Simulation summary

* gaseous Al(NCO), name: (isocyanato)aluminium: G0W0@ωB97X-D3(BJ)//ωB97X-D3(BJ) binding energy of the occupied level numbered 1 from the HOMO, degenerate sets counted once 9.4 eV